compound	functional	remark	result
Hf adatom at a close-packed Nb(110) step	r2SCAN+rVV10	this method missed its lab check on barriers; the program warned about an electronic state; the slab's magnetism may be an artefact	hopping activation energy on the upper side of the step, on the terrace 0.219 eV; step-down diffusion barrier via the hopping mechanism, relative to the upper-edge site 1.461 eV; Ehrlich–Schwoebel barrier for hopping (step-descent saddle energy minus terrace saddle energy) 1.218 eV; saddle-point energy for step descent by exchange relative to the terrace-diffusion saddle point 0.232 eV
a single Bi adatom at an A step (with a square microfacet) of Al(111)	r2SCAN+rVV10	this method missed its lab check on barriers	hopping activation energy on the upper side of the step, on the terrace 0.176 eV; ledge diffusion barrier, hopping at the foot of the step 0.361 eV; step-down diffusion barrier via the hopping mechanism, relative to the upper-edge site 0.453 eV; Ehrlich–Schwoebel barrier for hopping (step-descent saddle energy minus terrace saddle energy) 0.227 eV; push-out barrier for step descent, from the upper edge 0.452 eV; saddle-point energy for step descent by exchange relative to the terrace-diffusion saddle point 0.226 eV
one adsorbed magnesium atom at a step with a triangular microfacet (B type) on the (111) surface of platinum	PBEsol	the same calculation in r2SCAN+rVV10 missed its lab check on barriers	hopping activation energy on the upper side of the step, on the terrace 0.130 eV; ledge diffusion barrier, hopping at the foot of the step 0.237 eV; step-down diffusion barrier via the hopping mechanism, relative to the upper-edge site 0.471 eV; Ehrlich–Schwoebel barrier for hopping (step-descent saddle energy minus terrace saddle energy) 0.412 eV; push-out barrier for step descent, from the upper edge 0.840 eV; saddle-point energy for step descent by exchange relative to the terrace-diffusion saddle point 0.781 eV
one Ni adatom at the A step of Rh(111), the step with a square microfacet	RPBE	the same calculation in r2SCAN+rVV10 missed its lab check on barriers	hopping activation energy on the upper side of the step, on the terrace 0.144 eV; ledge diffusion barrier, hopping at the foot of the step 0.564 eV; step-down diffusion barrier via the hopping mechanism, relative to the upper-edge site 0.446 eV; Ehrlich–Schwoebel barrier for hopping (step-descent saddle energy minus terrace saddle energy) 0.344 eV; push-out barrier for step descent, from the upper edge 0.560 eV; saddle-point energy for step descent by exchange relative to the terrace-diffusion saddle point 0.459 eV